Calculations on LiBF4 [I41/amd] (compare: structure) with LDA against the same structure yield an energy in LDA above the lower structure in its try's report of 34 meV per atom.
Calculations on rock-salt HfN (compare: structure) with LDA against the same structure yield an energy in LDA above the lower structure in its try's report of 16 meV per atom.
Calculations on NiIrZn$_2$ [Fm$\bar{3}$m] (compare: structure) with LDA against the same structure yield an energy in LDA above the lower structure in its try's report of 16 meV per atom.
With LDA against the same structure, we obtain for RhO(OH) [R3m] (compare: structure) an energy in LDA above the lower structure in its try's report of 61 meV per atom.